| crystal | system | method | remark | ΔE_mix vs. isostructural 2D AlN and 2D GaN [meV/atom] |
|---|---|---|---|---|
| ordered Al0.25Ga0.75N | 2D sheet | hybrid DFT (HSE06) | doubtful: it includes the strain energy of another functional's geometry | 2.005 |